Simulation summary

r²SCAN gives Au (Fm-3m) (sheared along [11-2] on (111), cell otherwise free to relax) a distance between the Au-Au neighbours that the load stretches most (at 0% shear strain) of 2.917 Å, a distance between the Au-Au neighbours that the load stretches most (at 1.4% shear strain) of 2.934 Å, a distance between the Au-Au neighbours that the load stretches most (at 3.5% shear strain) of 2.960 Å, a distance between the Au-Au neighbours that the load stretches most (at 7% shear strain) of 3.013 Å, a distance between the Au-Au neighbours that the load stretches most (at 8.8% shear strain) of 3.041 Å and a distance between the Au-Au neighbours that the load stretches most (at 10.5% shear strain) of 3.071 Å.